{"compound": "wurtzite CoO(0001) with 5.7 bridging OH per nm² (a model of cobalt's native oxide)", "system": "reaction C4H9O3P* + H* + H2O → BuPO3H2 + OH* at a full inhibitor layer of butylphosphonic acid (bound by BuPO3H2 → PC4H10O3* + H*; 2.8 per nm²), 1.40 nm² cell, gas at 10 Pa", "method": "transition-state theory on r2SCAN+rVV10", "remark": "this method missed its lab check on layers' densities and losses; a higher saddle may lie on the way; an unconfirmed saddle; with estimated vibrations", "log10 of the probability of reaction per gas-surface collision at 250 °C": -14.7}
{"compound": "a-TiO₂ slab with 4.1 surface OH per nm²", "system": "TiCl4 adsorbed on a full inhibitor layer of (dimethylamino)trimethylsilane (bound by SiMe3(NMe2) + H* → SiC3H9* + C2H7N; 3.4 per nm²), 1.46 nm² cell", "method": "transition-state theory on HSE06-D3(BJ)//r2SCAN+rVV10", "remark": "not checked against measurements; one patch of a glass that a learned potential made; with estimated vibrations", "molecular desorption activation energy from the local Arrhenius slope at 250 °C [eV]": 1.25, "common logarithm of k_des in s⁻¹ for the molecularly adsorbed species leaving intact at 150 °C": 3.4, "common logarithm of k_des in s⁻¹ for the molecularly adsorbed species leaving intact at 250 °C": 6.2, "common logarithm of k_des in s⁻¹ for the molecularly adsorbed species leaving intact at 350 °C": 8.2}
{"compound": "bare W(110)", "system": "reaction Al(iBu)3 → C12H26Al* + H* (by C-H scission; Al(iBu)3 = triisobutylaluminium) at a full inhibitor layer of butanethiol (bound by BuSH → C4H9S* + ½ H2; 6.1 per nm²), 1.48 nm² cell", "method": "rev-vdW-DF2//r2SCAN+rVV10", "remark": "not checked against measurements; from a constrained structure, not a true saddle", "energy of the transition state with respect to the separated reactants [eV]": 4.77, "surface reaction barrier starting from the adsorbed state [eV]": 5.26, "shift of the transition-state energy by the inhibitor, inhibited less uninhibited surface, each at its best site [eV]": 6.97}
{"compound": "Ru(0001) (clean surface)", "system": "dimethylbis(methylcyclopentadienyl)hafnium adsorbed on a full inhibitor layer of aniline (bound by aniline → C6H6N* + ½ H2; 1.9 per nm²), less one molecule per cell,, 1.57 nm² cell, gas at 10 Pa", "method": "transition-state theory on r2SCAN+rVV10", "remark": "not checked against measurements; with estimated vibrations", "log10 of the equilibrium fractional coverage of the molecular (non-dissociated) precursor state at 250 °C, ignoring its reactions": 0.0}
{"compound": "bare Mo(110)", "system": "reaction InCp → In* + C5H5* (InCp = (cyclopentadienyl)indium) at a full inhibitor layer of (dimethylamino)trimethylsilane (bound by SiMe3(NMe2) → SiC5H14N* + ½ H2; 2.0 per nm²), less one molecule per cell,, 1.54 nm² cell", "method": "r2SCAN+rVV10", "partial charge of the reacting In atom at the transition state from Bader analysis [e]": 0.17}
{"compound": "Rh(111) (clean surface)", "system": "HfCl4 adsorbed on a full inhibitor layer of (dimethylamino)trimethylsilane (bound by SiMe3(NMe2) → SiC5H14N* + ½ H2; 2.0 per nm²), 0.99 nm² cell, gas at 10 Pa", "method": "transition-state theory on rev-vdW-DF2//r2SCAN+rVV10", "remark": "not checked against measurements; it binds more strongly between the inhibitors; its electronic state is in doubt; r2SCAN+rVV10's magnetism here may be an artefact; with estimated vibrations", "log10 of the equilibrium fractional coverage of the molecular (non-dissociated) precursor state at 250 °C, ignoring its reactions": -7.5}
{"compound": "a-Al₂O₃ slab with 7.2 surface OH per nm²", "system": "WF6 adsorbed on a full inhibitor layer of (dimethylamino)trimethylsilane (bound by SiMe3(NMe2) + H* → SiC3H9* + C2H7N; 2.7 per nm²), 1.11 nm² cell", "method": "r2SCAN+rVV10", "remark": "not checked against measurements; one patch of a glass that a learned potential made; the slab has a lower form", "adsorption energy for molecular (undissociated) adsorption, negative if favorable [eV]": -0.46}
{"compound": "a-InGaZnO₄ slab with 6.9 surface OH per nm²", "system": "reaction O-H* + HfCp(NMe2)3 → O-Hf(NMe2)3* + CpH (HfCp(NMe2)3 = (cyclopentadienyl)tris(dimethylamido)hafnium), 1.16 nm² cell", "method": "r2SCAN+rVV10", "remark": "crowded by its periodic images; one patch of a glass that a learned potential made; the slab has a lower form", "zero-point correction to the activation energy measured from the separated reactants [eV]": -0.06}
{"compound": "NH₂-terminated α-cristobalite SiO₂(101) (4.9 NH₂/nm²)", "system": "reaction N-H* + MoOCl4 → N-MoCl4(OH)*, 1.63 nm² cell, gas at 10 Pa", "method": "transition-state theory on HSE06-D3(BJ)//r2SCAN+rVV10", "remark": "r2SCAN+rVV10 missed its lab check on sticking probabilities; includes a surface proton's move; other bonds change too; the product can fall back, so it assumes a further step that takes 1 s; the saddle may be that of another motion; the slab has a lower form; the surface is metastable, as it has a lower form; with estimated vibrations", "log10 of the net turnover frequency in s⁻¹ at 150 °C, neglecting competing reactions": -17.4, "log10 of the net turnover frequency in s⁻¹ at 250 °C, neglecting competing reactions": -15.7, "log10 of the net turnover frequency in s⁻¹ at 350 °C, neglecting competing reactions": -15.5, "log10 of the net turnover frequency in s⁻¹ at 450 °C, neglecting competing reactions": -15.4}
{"compound": "Si(100)-(2×1), with one H on each dimer atom, carrying the product of Si-H* + MoO2Cl2 → Si-MoO2Cl* + HCl (with one of its O inserted into a bond of the surface)", "system": "reaction MoOCl(μ-O)* + H2 → MoHCl(OH)(μ-O)*, 1.18 nm² cell", "method": "optB88-vdW//r2SCAN+rVV10", "remark": "not checked against measurements; a barrierless path may exist; a spin crossing wasn't calculated; a structure isn't fully relaxed; its electronic state is in doubt; the path was followed in a higher electronic state; the precursor's own reaction is doubtful", "energy of the transition state with respect to the separated reactants [eV]": 1.07}
{"compound": "Cu(111) (clean surface)", "system": "reaction C4H9S* + H2 → Et2S + H* at a full inhibitor layer of diethyl sulfide (bound by Et2S → C4H9S* + ½ H2; 2.7 per nm²), 1.48 nm² cell, gas at 10 Pa", "method": "transition-state theory on r2SCAN+rVV10", "remark": "this method missed its lab check on layers' densities and losses", "log10 of the rate constant of the reverse reaction in s⁻¹ at 250 °C": 1.2, "log10 of the probability of reaction per gas-surface collision at 250 °C": -6.2}
{"compound": "clean TiC (100) facet", "system": "bis(ethylcyclopentadienyl)ruthenium adsorbed on a full inhibitor layer of butanethiol (bound by BuSH → C4H9S* + H*; 2.5 per nm²), less one molecule per cell,, 1.21 nm² cell, gas at 10 Pa", "method": "transition-state theory on rev-vdW-DF2//r2SCAN+rVV10", "remark": "not checked against measurements; with estimated vibrations", "log10 of the equilibrium fractional coverage of the molecular (non-dissociated) precursor state at 250 °C, ignoring its reactions": -4.8}
{"compound": "clean TiN (100) facet", "system": "reaction Ru(tmm)(CO)3 → Ru(tmm)(CO)2* + CO* (Ru(tmm)(CO)3 = tricarbonyl(trimethylenemethane)ruthenium) at a full inhibitor layer of phenylphosphonic acid (bound by PhPO3H2 → PC6H6O3* + ½ H2; 4.5 per nm²), 1.78 nm² cell, gas at 10 Pa", "method": "transition-state theory on rev-vdW-DF2//r2SCAN+rVV10", "remark": "not checked against measurements; from a constrained structure, not a true saddle; with estimated vibrations", "log10 of the probability of reaction per gas-surface collision at 250 °C": -47.8}
{"compound": "monoclinic ZrO₂(1̄11), hydroxylated (4.5 bridging OH per nm²)", "system": "tricarbonyl(trimethylenemethane)ruthenium adsorbed on a full inhibitor layer of ethanol (bound by EtOH + OH* → C2H5O* + H2O; 4.5 per nm²), 1.33 nm² cell", "method": "r2SCAN+rVV10", "remark": "not checked against measurements", "adsorption energy for molecular (undissociated) adsorption, negative if favorable [eV]": -0.54}
{"compound": "amorphous MoO₃, OH coverage 4.1 nm⁻² (native MoOx model)", "system": "reaction Ru(tmm)(CO)3 → Ru(tmm)(CO)2* + CO (Ru(tmm)(CO)3 = tricarbonyl(trimethylenemethane)ruthenium), 1.46 nm² cell, gas at 10 Pa", "method": "transition-state theory on HSE06-D3(BJ)//r2SCAN+rVV10", "remark": "r2SCAN+rVV10 missed its lab check on sticking probabilities; an approximate top, which may be no true saddle; its electronic state is in doubt; one patch of a glass that a learned potential made", "log10 of the net turnover frequency in s⁻¹ at 150 °C, neglecting competing reactions": -12.7, "log10 of the net turnover frequency in s⁻¹ at 250 °C, neglecting competing reactions": -10.2, "log10 of the net turnover frequency in s⁻¹ at 350 °C, neglecting competing reactions": -8.5, "log10 of the net turnover frequency in s⁻¹ at 450 °C, neglecting competing reactions": -7.2}
{"compound": "hydroxylated wurtzite ZnO(0001) (5.6 bridging OH/nm²)", "system": "reaction O-H* + Ru(EtCp)2 → O-Ru(EtCp)* + EtCpH (Ru(EtCp)2 = bis(ethylcyclopentadienyl)ruthenium) at a full inhibitor layer of aniline (bound by aniline + OH* → C6H6N* + H2O; 4.9 per nm²), less one molecule per cell,, 1.44 nm² cell, gas at 10 Pa", "method": "transition-state theory on optB88-vdW//r2SCAN+rVV10", "remark": "not checked against measurements; from a constrained structure, not a true saddle; the final products' energy is unknown; the polar slab has an unscreened field; with estimated vibrations", "log10 of the net turnover frequency in s⁻¹ at 150 °C, neglecting competing reactions": -57.5, "log10 of the net turnover frequency in s⁻¹ at 250 °C, neglecting competing reactions": -46.8, "log10 of the net turnover frequency in s⁻¹ at 350 °C, neglecting competing reactions": -39.5}
{"compound": "uncovered cubic TaN(100) in a distorted form", "system": "reaction Hf(NMe2)4 → C8H23HfN4* + H* (by C-H scission, on the surface's metal atoms; Hf(NMe2)4 = tetrakis(dimethylamido)hafnium) at a full inhibitor layer of (dimethylamino)trimethylsilane (bound by SiMe3(NMe2) → SiC5H14N* + ½ H2; 1.9 per nm²), less one molecule per cell,, 1.54 nm² cell, gas at 10 Pa", "method": "transition-state theory on optB88-vdW//r2SCAN+rVV10", "remark": "not checked against measurements; its electronic state is in doubt; no path to this product was searched; the ideal slab's distortion is peculiar to this cell; with estimated vibrations", "log10 of the rate constant of the reverse reaction in s⁻¹ at 250 °C": -1.2}
{"compound": "Co(0001) (clean surface)", "system": "H2O adsorbed on a full inhibitor layer of ethanol (bound by EtOH → C2H5O* + ½ H2; 5.4 per nm²), 1.47 nm² cell", "method": "r2SCAN+rVV10", "remark": "this method missed its lab check on layers' densities and losses; includes a rearrangement of the surface", "adsorption energy for molecular (undissociated) adsorption, negative if favorable [eV]": 0.00}
{"compound": "amorphous HfO2 with 6.7 OH per nm²", "system": "reaction Hf(NMe2)4 → HfC8H24N4(H)* (in which the surface's O-H bond parts, with what it took from the surface in brackets; Hf(NMe2)4 = tetrakis(dimethylamido)hafnium) at a full inhibitor layer of benzotriazole (bound by benzotriazole + OH* → C6H4N3* + H2O; 4.2 per nm²), 1.19 nm² cell, gas at 10 Pa", "method": "transition-state theory on r2SCAN+rVV10", "remark": "not checked against measurements; one patch of a glass that a learned potential made; the inhibitors move aside, over an unknown barrier; with estimated vibrations", "activation energy of the reaction from the adsorbed state, from the local Arrhenius slope at 250 °C [eV]": 2.28, "log10 of the frequency factor for reaction of the adsorbed molecule in s⁻¹ at 250 °C": 9.9, "log10 of the forward rate constant from the adsorbed state (s⁻¹) at 250 °C": -12.1, "log10 of the probability of reaction per gas-surface collision at 250 °C": -24.1}
{"compound": "bare Pt(111)", "system": "reaction C4H7O* + H2 → butanal + H* at a full inhibitor layer of butanal (bound by butanal → C4H7O* + ½ H2; 5.4 per nm²), 1.67 nm² cell, gas at 10 Pa", "method": "transition-state theory on optB88-vdW//r2SCAN+rVV10", "remark": "r2SCAN+rVV10 missed its lab check on layers' densities and losses; a barrierless path may exist; a higher saddle may lie on the way; an unconfirmed saddle; the loss may only thin the layer", "log10 of the net turnover frequency in s⁻¹ at 150 °C, neglecting competing reactions": -5.9, "log10 of the net turnover frequency in s⁻¹ at 250 °C, neglecting competing reactions": -4.2, "log10 of the net turnover frequency in s⁻¹ at 350 °C, neglecting competing reactions": -3.1, "log10 of the net turnover frequency in s⁻¹ at 450 °C, neglecting competing reactions": -2.3}
{"compound": "amorphous Si₃N₄ with surface densities of 4.3 NH₂ and 4.3 NH per nm²", "system": "reaction N-H* + HfCl4 → N-HfCl3* + HCl at a full inhibitor layer of (3-aminopropyl)triethoxysilane (bound by APTES → SiC9H22NO3* + H*; 1.7 per nm²), 1.16 nm² cell, gas at 10 Pa", "method": "transition-state theory on HSE06-D3(BJ)//r2SCAN+rVV10", "remark": "not checked against measurements; its edge-sharing tetrahedra may be unusually reactive; one patch of a glass that a learned potential made; the reference layer relaxed to a lower form; the slab has a lower form; with estimated vibrations", "activation energy of the reaction from the adsorbed state, from the local Arrhenius slope at 250 °C [eV]": 1.43, "log10 of the forward rate constant from the adsorbed state (s⁻¹) at 250 °C": -0.7, "log10 of the probability of reaction per gas-surface collision at 250 °C": 0.0}
{"compound": "Si₀.₅Ge₀.₅(100) with OH on each dimer's Si and H on its Ge, on alternate sides of the row", "system": "RuO4 adsorbed, 1.22 nm² cell, gas at 10 Pa", "method": "transition-state theory on optB88-vdW//r2SCAN+rVV10", "remark": "not checked against measurements; a lower, reacted state exists; an electron probably moves on adsorption; one random arrangement of the alloy", "log10 of the equilibrium fractional coverage of the molecular (non-dissociated) precursor state at 250 °C, ignoring its reactions": -3.8}
{"compound": "Ge(100)-(2×1), with one H on each dimer atom", "system": "reaction Ge-H* + MoOCl4 → Ge-Cl* + MoHOCl3, 1.28 nm² cell, gas at 10 Pa", "method": "transition-state theory on rev-vdW-DF2//r2SCAN+rVV10", "remark": "this method missed its lab check on sticking probabilities", "log10 of the rate constant of the reverse reaction in s⁻¹ at 250 °C": 9.9, "log10 of the probability of reaction per gas-surface collision at 250 °C": -3.7}
{"compound": "bare Cu(111) versus amorphous HfO2 with 6.7 F per nm²", "system": "initial uptake of (cyclopentadienyl)tris(dimethylamido)hafnium with no inhibitor, precursor at 10 Pa", "method": "transition-state theory on optB88-vdW//r2SCAN+rVV10 (no better than guessing on published processes)", "remark": "r2SCAN+rVV10 missed its lab check on sticking probabilities; first steps on ideal surfaces, not a film's selectivity; one patch of a glass that a learned potential made; the slab has a lower form; this approach missed its lab check on selectivity; uptake on Cu(111) may be too high; uptake on fluorinated HfO2 may be too high", "common logarithm of the uptake-rate ratio Cu(111)/fluorinated HfO₂ at 150 °C": -0.1, "common logarithm of the uptake-rate ratio Cu(111)/fluorinated HfO₂ at 250 °C": -0.7}